gaseous MnOCl2, name: dichlorooxomanganese / G0W0@ωB97X-D3(BJ)//ωB97X-D3(BJ) (remark: not checked against measurements) / E_B of occupied level 7 (numbered from the HOMO, degenerate levels grouped) 12.6 eV / E_B of occupied level 8 (numbered from the HOMO, degenerate levels grouped) 12.9 eV / E_B of occupied level 9 (numbered from the HOMO, degenerate levels grouped) 13.0 eV / E_B of occupied level 10 (numbered from the HOMO, degenerate levels grouped) 13.1 eV / E_B of occupied level 11 (numbered from the HOMO, degenerate levels grouped) 13.4 eV / E_B of occupied level 12 (numbered from the HOMO, degenerate levels grouped) 13.9 eV
amorphous GaZnO_x (Ga/Zn = 2/1), O atom (bonded to 3 Ga; 2.49 Å from the defect) at an O vacancy with one H 2.2 Å away (charge -1; as H on metal; the missing O was bonded to 2 Ga and 1 Zn; the metals nearest to the vacant site are Ga at 1.2 Å, Zn at 1.9 Å, Ga at 2.4 Å, Ga at 2.7 Å and Zn at 3.1 Å) / r²SCAN (remark: such values missed their lab check; a learned potential made the glass; metals trap two of the electrons) / ¹⁷O QCC (C_Q) 5.57 MHz / electric field gradient asymmetry parameter 0.26